a free-standing (-111) film of 5 cation layers cut from monoclinic (P21/c) Hf0.5Zr0.5O2, Hf and Zr in alternate planes, with 1 NH3 taken up on each face per 44 Å² cell / one-shot HSE06 on r²SCAN+rVV10 orbitals and geometries (remark: not checked against measurements; sensitive to the arrangement of H; the k-mesh can miss a band edge) / VBM depth below the mean vacuum level of the two faces 6.21 eV / depth of the conduction band minimum below the vacuum level, averaged over both faces 0.85 eV / computed band-gap energy (counting any surface states) 5.4 eV
m-ZrO$_{2}$ (111) slab in vacuum (P21/c, 3 cation layers), without adsorbed species / one-shot HSE06 on r²SCAN+rVV10 orbitals and geometries (remark: this method missed its lab check; the k-mesh can miss a band edge) / depth of the bulk valence band maximum below the average of the two surface vacuum levels 7.95 eV
freestanding (101)-oriented nonpolar Pbcn HfO$_{2}$ thin film with a thickness of 5 cation layers, Miller indices referred to a 4.9 × 5.7 × 5.2 Å cell, clean surface / r²SCAN+rVV10 (remark: the same calculation in HSE06 missed its lab check; the k-mesh can miss a band edge) / depth of the bulk valence band maximum below the average of the two surface vacuum levels 6.74 eV